DFT results

HSE06 hybrid DFT predicts that Cu_Ga in beta-Ga₂O₃ (space group C2/m) (charge +1, spin 3/2, on the Ga site with 6 O at a mean 2.00 Å, about Cs symmetry, nucleus: O with 3 Ga at 1.89 to 2.04 Å, 3.24 Å from the atom with the most spin) has a p-projected spin magnetization within the atom's PAW sphere of 0.301 electrons.

HSE06 on r2SCAN geometries gives an In atom (bonded to 6 O; 3.93 Å from the defect) at an O vacancy (charge +2; the missing O was bonded to 2 In and 1 Ga; nearest metals In at 2.3 Å, In at 2.5 Å, Ga at 3.0 Å, In at 3.2 Å and Ga at 3.4 Å) in amorphous form of InGaZnO₄ (remark: such values missed their lab check, which had only other elements; a learned potential made the glass) a C_Q (e²qQ/h) of ¹¹⁵In of 197 MHz.